First-principles data

crystal	space group	system	theory	remark	highest-frequency Γ mode without LO–TO splitting [cm⁻¹]
Ge₅Si	P3̄m1, No. 164	-	r2SCAN	without LO-TO splitting	396
Sr2Bi2O7	Imma	-0.8% uniaxial strain along [001]	PBEsol	without LO-TO splitting	657
GaSb₃Se₃Te₃	Pm, No. 6	on the lattice of InSb3Se3Te3	r2SCAN+rVV10	without LO-TO splitting	213
Rh2CoNi	C2/m	-	SevenNet-l3i5 (machine-learned potential)	without LO-TO splitting	292
Hg₃SnSeTe₃	P4/mmm, No. 123	on the lattice of Pb3SnSeTe3	PBEsol	without LO-TO splitting	108
MgBeGe₂As₄	I4̄, No. 82	-	r2SCAN	without LO-TO splitting	476
TlAuI₂	C2/m, No. 12	+1% uniaxial strain along [001]	r2SCAN	without LO-TO splitting	197
NaCuZnSnSe₄	I4̄, No. 82	-	r2SCAN	without LO-TO splitting	228